DFT results

Ga$_2$AlInSe$_6$ (Cm, #8) by rev-vdW-DF2 → reciprocal of the direction-averaged inverse hole effective mass 0.645 m_e, energy of mixing ΔE$_{mix}$ (reference states: GaAlSe$_3$ and GaInSe$_3$, both in space group Cmc21) 5.099 meV/atom
Cu2O3 (Fdd2), (110) surface, 11.2 Å film by r²SCAN+rVV10 (remark: doubtful: the gap is so narrow that the bands may be crossed or inverted) → calculated minimum direct band gap 0.091 eV
CaLa$_6$Te$_8$ (I4/mmm, #139), neutral calcium self-interstitial, 30-atom supercell, referenced to the pure elements by DFT (r2SCAN) (remark: doubtful) → ΔE$_f$ -1.3 eV
Pd$_2$AgSn$_4$ (R-3m, #166), arsenic substitutional on tin (10-fold site), 1/16 substitution by optPBE-vdW (remark: doubtful: it includes the strain energy of another functional's geometry) → energy of substitution 0.3 eV
V$_5$Cr$_4$Zn(101) surface (P4/mmm, #123), thickness t = 8.6 Å by DFT (r2SCAN) → mean NN distance 2.379 Å, geometric slab thickness excluding atomic radii 7.641 Å, shortest interatomic distance 2.249 Å
BaCaSn, (001) slab, around 10 angstroms thick, outermost barium swapped out for strontium by HISS → calculated E$_g$ 0.6 eV
LaCu2P2 (I4/mmm), (100) surface, 3.9 Å film by DFT (LDA) → work function 4.0 eV
Na$_2$Ga$_2$O$_2$SSe (Pm, #6), neutral sulfur-on-selenium antisite, 32-atom supercell, referenced to the pure elements by DFT (r2SCAN) → ΔE$_f$ -0.4 eV